Calculated properties

BaHo2NiO5 (space group Immm)
functional: r2SCAN+U
EFG V_zz (Ba): -11.2 ×10²¹ V/m²
(V_xx − V_yy)/V_zz at the Ba site: 0.72
magnitude of C_Q(Ba): 64.1 MHz
position of the highest-frequency peak in the barium NQR spectrum: 34.7 MHz
EFG V_zz (Ni): -13.4 ×10²¹ V/m²
(V_xx − V_yy)/V_zz at the Ni site: 0.04

ordered Rb1.5Na0.5FeCl4 (space group C2/m)
functional: r2SCAN+U+rVV10
E_f: -1.77 eV atom⁻¹